Simulation summary

According to PBEsol+DMFT, iron (space group #225) (uniaxially strained by +1.5% along [111]) has a calculated VBM–CBM gap of 0.00 eV. In the lab, unstrained Fe (phase not stated) shows a band gap of 0 eV (a metal, no gap). According to r²SCAN+rVV10, C20H24N4O10 (space group P-1) has a calculated VBM–CBM gap of 1.84 eV.